First-principles data

ThMnOsGe2 (I-4m2) / r²SCAN / D_calc: 11.29 g/cc / formation energy with respect to competing phases: 2 meV per atom / cohesive energy E_c: 5.56 eV per atom / D(E_F): 0.33 per eV per atom